CH$_{4}$ adsorbed on the Ru(10-15) surface by r2SCAN+rVV10//rev-vdW-DF2 (remark: the same calculation in rev-vdW-DF2 missed its lab check) -> adsorption energy, with more negative values meaning stronger binding -0.43 eV
Zn(C2H5)2 adsorbate on the bare Cu(100) surface, 0.99 intact molecules per nm² by vdW-DF2 (remark: the same calculation in r2SCAN+rVV10 missed its lab check) -> E$_{ad}$ (negative values indicate attraction to the surface) -0.46 eV
HNEtMe adsorbed on α-cristobalite SiO2(101) with 2.4 OSiMe3 and 2.4 OH per nm², 0.61 intact molecules per nm² by rev-vdW-DF2//r2SCAN+rVV10 (remark: not checked against measurements; distant slab atoms move, so it may depend on the cell's size; one of several forms of this termination) -> E$_{ad}$ (negative values indicate attraction to the surface) -0.70 eV
clean anatase TiO$_{2}$(101) with adsorbed H$_{2}$S, 0.86 intact molecules per nm² by HSE06-D3//r2SCAN+rVV10 (remark: not checked against measurements) -> E$_{ad}$ (negative values indicate attraction to the surface) -0.80 eV
MeSH adsorbed on bare Cu2O(111), 0.81 intact molecules per nm² by RPBE-D3//r2SCAN+rVV10 (remark: not checked against measurements) -> E$_{ad}$ (negative values indicate attraction to the surface) -1.59 eV
H$_{2}$O on the clean rutile GeO$_{2}$(110) surface, 0.93 intact molecules per nm² by r2SCAN+rVV10 (remark: depends on the slab's thickness) -> E$_{ad}$ (negative values indicate attraction to the surface) -1.44 eV
N$_{2}$ on clean GaN(10-10), 1.01 intact molecules per nm² by r2SCAN+rVV10 (remark: not checked against measurements) -> E$_{ad}$ (negative values indicate attraction to the surface) -0.28 eV
AlHMe2 adsorbed on bare Si(100), with buckled dimers (p(2×2)), 0.85 intact molecules per nm² by RPBE-D3//r2SCAN+rVV10 (remark: the same calculation in r2SCAN+rVV10 missed its lab check; counts from the monomer, though the vapour can be largely dimers; at best metastable, as a reacted form is lower in r2SCAN+rVV10) -> E$_{ad}$ (negative values indicate attraction to the surface) -1.13 eV
atomic F adsorbed on a free monolayer of MoS2, coverage 0.72 per nm² by rev-vdW-DF2//r2SCAN+rVV10 (remark: not checked against measurements) -> E$_{ad}$ (negative values indicate attraction to the surface) -1.72 eV, adsorption energy per half F$_{2}$ molecule consumed, free F$_{2}$ as reference -0.54 eV
Zr(NMe2)4 adsorbed on bare InP(110), coverage 0.68 per nm², intact by RPBE-D3//r2SCAN+rVV10 (remark: the same calculation in r2SCAN+rVV10 missed its lab check) -> E$_{ad}$ (negative values indicate attraction to the surface) -1.62 eV
SiFI3 adsorbed on Si-terminated tetragonal WSi2(112) by RPBE//rev-vdW-DF2 (remark: the same calculation in rev-vdW-DF2 missed its lab check) -> adsorption energy, with more negative values meaning stronger binding 0.32 eV, formation energy with HF(g), SiH$_{4}$(g), HI(g) and H$_{2}$(g) as reference species -2.49 eV
W(CO)6 adsorbed on bare Mo(110), coverage 0.89 per nm², intact by rev-vdW-DF2 (remark: the same calculation in r2SCAN+rVV10 missed its lab check; partly dissociated, with a bond stretched by over 18%) -> E$_{ad}$ (negative values indicate attraction to the surface) -4.75 eV
acetylacetone (enol) adsorbed on hydroxylated monoclinic ZrO2(-111), with 4.5 bridging OH per nm², 0.75 intact molecules per nm² by rev-vdW-DF2//r2SCAN+rVV10 (remark: not checked against measurements; at best metastable, as a reacted form is lower in r2SCAN+rVV10; a bond of the surface opens) -> E$_{ad}$ (negative values indicate attraction to the surface) -1.01 eV
RuO$_{4}$* on hexagonal La$_{2}$O$_{3}$(0001) hydroxylated to 10.0 OH per nm², 0.83 intact molecules per nm² by HSE06-D3//r2SCAN+rVV10 (remark: not checked against measurements; its spin isn't that in which it was relaxed; one of several forms of this termination; the surface is metastable, as it has a lower form) -> E$_{ad}$ (negative values indicate attraction to the surface) -1.60 eV
CHF$_{3}$/AlN(0001) with NH$_{2}$ and NH$_{3}$ on the top-layer Al atoms in a 3:1 ratio, 1.00 intact molecules per nm² by ωB97M-V//r2SCAN+rVV10 (remark: not checked against measurements; the slab has an unscreened polarization field) -> E$_{ad}$ (negative values indicate attraction to the surface) -0.27 eV
HI adsorbed on Si-terminated HfSi(210) (axes b < c < a) by rev-vdW-DF2 (remark: this method missed its lab check) -> adsorption energy, with more negative values meaning stronger binding -0.74 eV